Calculated properties

Compound; System; Theory; Remark; Relative enthalpy at 298 K (vs. separated reactants) [kJ/mol]
the reactant complex of the gas-phase ligand exchange Ni(tmeda)Cl2 + Al(CH3)3 → Ni(tmeda)(CH3)Cl + Al(CH3)2Cl; "triplet; tmeda: tetramethylethylenediamine"; ωB97M-V//ωB97X-D3(BJ) (ωB97X-V for some structures); not checked against measurements; -77.0
intermediate formed when ScBr3 undergoes gas-phase ligand exchange with Al(C2H5)3 to yield Sc(C2H5)Br2 and Al(C2H5)2Br; 2S+1 = 1, both reactant-side and product-side bonds present; PBE0-D3(BJ)//ωB97X-D3(BJ); not checked against measurements; -157.9
intermediate formed when Ta(CH3)3Cl2 undergoes gas-phase ligand exchange with Zn(C2H5)2 to yield Ta(C2H5)(CH3)2Cl2 and Zn(C2H5)(CH3); off-path singlet with both the original and the newly formed bonds; PBE0-D3(BJ)//ωB97X-D3(BJ); not checked against measurements; 15.3
the product complex of the gas-phase protolysis MnCp2 + CH3C(O)OH → Mn(CH3C(O)O)Cp + CpH; sextet; PBE0-D3(BJ)//ωB97X-D3(BJ); "not checked against measurements; a ground state's spin is unsure"; -68.8
gas-phase ligand-exchange intermediate for IrF6 + Al(N(CH3)2)3 → Ir(N(CH3)2)F5 + Al(N(CH3)2)2F; quartet, whose only reacting bonds are the old Al-N and the new Al-F; PW6B95-D3(BJ)//ωB97X-D3(BJ); "not checked against measurements; spin-contaminated; strong spin-orbit coupling is left out"; -449.2
reactant complex of the gas-phase addition Nb((CH3)3CN)(N(CH3)2)3 + BH3 → NbH(BH2NC(CH3)3)(N(CH3)2)3; multiplicity = 1; ωB97M-V//ωB97X-D3(BJ); not checked against measurements; -193.2
reactant-side complex (gas-phase protolysis, HfF4 + H2O2 → Hf(OOH)F3 + HF); multiplicity = 1; r2SCAN-D4//ωB97X-D3(BJ); not checked against measurements; -73.2
reactant-side complex (gas-phase protolysis, Mo(CH3O)2Cl3 + CH3OH → Mo(CH3O)3Cl2 + HCl); calculated as a doublet; PW6B95-D3(BJ)//ωB97X-D3(BJ); not checked against measurements; -79.3
entrance-channel complex of the gas-phase WOCl4 + GeH3 → WOCl3 + GeH3Cl abstraction; calculated as a doublet; r2SCAN-D4//ωB97X-D3(BJ); "not checked against measurements; strong spin-orbit coupling is left out"; -24.5
product complex (PC) for CrO2Cl2 + N2H4 → CrO2(NH2NH)Cl + HCl (protolysis, gas phase); multiplicity = 1; ωB97M-V//ωB97X-D3(BJ); "not checked against measurements; spin-contaminated"; -71.9
the reactant complex of the gas-phase abstraction Rh(MeCp)(chd) + F → Rh(cyclo[C(CH2)CHCHCHCH])(chd) + HF; "doublet; chd: 1,3-cyclohexadiene"; ωB97M-V//ωB97X-D3(BJ); not checked against measurements; -205.2
pre-reactive complex for gas-phase ligand exchange between AlH2F and BH3 to form AlH3 and BH2F; multiplicity = 1; PW6B95-D3(BJ)//ωB97X-D3(BJ); not checked against measurements; -169.0
the reactant complex of the gas-phase ligand exchange Nb((CH3)3CN)(N(CH3)2)3 + Zn(C2H5)2 → Nb((CH3)3CN)(N(CH3)2)2(C2H5) + Zn(N(CH3)2)(C2H5); singlet; ωB97M-V//ωB97X-D3(BJ); not checked against measurements; -51.3
an intermediate of the gas-phase ligand exchange Ni(EtCp)2 + Al(CH3)3 → Ni(EtCp)(CH3) + Al(EtCp)(CH3)2; triplet, with both the old and the new bonds; r2SCAN-D4//ωB97X-D3(BJ); not checked against measurements; 4.1
reactant complex of the gas-phase abstraction Ru(C2H5)Cp(CO)2 + Cl → Ru(CH3CH)Cp(CO)2 + HCl; calculated as a doublet; ωB97M-V//ωB97X-D3(BJ); not checked against measurements; -83.8
pre-reactive complex for gas-phase ligand exchange between TaHCl4 and AlH3 to form TaH2Cl3 and AlH2Cl; multiplicity = 1; PW6B95-D3(BJ)//ωB97X-D3(BJ); not checked against measurements; -126.0
product complex of the gas-phase ligand exchange Ta((CH3)3CN)(N(CH3)2)3 + BCl3 → Ta((CH3)3CN)(N(CH3)2)2Cl + BCl2N(CH3)2; multiplicity = 1; ωB97M-V//ωB97X-D3(BJ); not checked against measurements; -276.5
reactant complex of the gas-phase ligand exchange Cu(dmap)2 + Zn(C2H5)2 → Cu(C2H5)(dmap) + Zn(C2H5)(dmap); "doublet; dmap: 1-dimethylamino-2-propoxide"; ωB97M-V//ωB97X-D3(BJ); not checked against measurements; -70.0
the product complex of the gas-phase ligand exchange W(CH3)F5 + Al(CH3)3 → W(CH3)2F4 + Al(CH3)2F; singlet; PW6B95-D3(BJ)//ωB97X-D3(BJ); not checked against measurements; -203.4
product complex of the gas-phase abstraction Pt(MeCp)(CH3)3 + F → Pt(MeCp)(CH2)(CH3)2 + HF; calculated as a doublet; PBE0-D3(BJ)//ωB97X-D3(BJ); not checked against measurements; -184.7
the reactant complex of the gas-phase abstraction Ru(acac)2(CO)2 + OH → Ru(CH3C(O)CHC(CH2)O)(acac)(CO)2 + H2O; "doublet; acac: acetylacetonate"; ωB97M-V//ωB97X-D3(BJ); not checked against measurements; -39.7
the reactant complex of the gas-phase protolysis WCl5 + H2O2 → W(OOH)Cl4 + HCl; doublet; PW6B95-D3(BJ)//ωB97X-D3(BJ); "not checked against measurements; strong spin-orbit coupling is left out"; -58.3
product complex of the gas-phase silylation NiCp(NO) + SiH4 → Ni(SiH3)(NO) + CpH; multiplicity = 1; PW6B95-D3(BJ)//ωB97X-D3(BJ); "not checked against measurements; spin-contaminated"; 78.1
the product complex of the gas-phase ligand exchange Ni(CH2CHCH2)Cp + SiH2I2 → NiCpI + SiH2ICH2CHCH2; singlet; PBE0-D3(BJ)//ωB97X-D3(BJ); not checked against measurements; -68.6
entrance-channel complex of the gas-phase RuCl2(CO)3 + SiCl3 → RuCl(CO)3 + SiCl4 abstraction; calculated as a doublet; PW6B95-D3(BJ)//ωB97X-D3(BJ); not checked against measurements; -137.5
reactant-side complex (gas-phase protolysis, W(CH3O)3Cl2 + CH3OH → W(CH3O)4Cl + HCl); calculated as a doublet; PW6B95-D3(BJ)//ωB97X-D3(BJ); "not checked against measurements; strong spin-orbit coupling is left out"; -80.5
post-reaction complex for the gas-phase ligand metathesis InF3 + SiH2I2 → InF2I + SiH2FI; multiplicity = 1; ωB97M-V//ωB97X-D3(BJ); not checked against measurements; -200.0
pre-reactive complex for gas-phase ligand exchange between Al(C2H5)F2 and Zn(C2H5)2 to form Al(C2H5)2F and Zn(C2H5)F; multiplicity = 1; PW6B95-D3(BJ)//ωB97X-D3(BJ); not checked against measurements; -75.2
reactant-side complex (gas-phase protolysis, Sn(CH3O)2Cl2 + CH3OH → Sn(CH3O)3Cl + HCl); multiplicity = 1; PBE0-D3(BJ)//ωB97X-D3(BJ); not checked against measurements; -51.0
reactant-side complex (gas-phase protolysis, Ga(CH3)3 + PH3 → Ga(CH3)2(PH2) + CH4); multiplicity = 1; PW6B95-D3(BJ)//ωB97X-D3(BJ); not checked against measurements; -27.9
post-reaction complex for the gas-phase ligand metathesis Ti(C2H5)Cl3 + Zn(C2H5)2 → Ti(C2H5)2Cl2 + Zn(C2H5)Cl; multiplicity = 1; r2SCAN-D4//ωB97X-D3(BJ); not checked against measurements; -37.6
reactant-side complex (gas-phase protolysis, Ga(CH3)(OH)2 + H2O → Ga(OH)3 + CH4); multiplicity = 1; r2SCAN-D4//ωB97X-D3(BJ); not checked against measurements; -53.8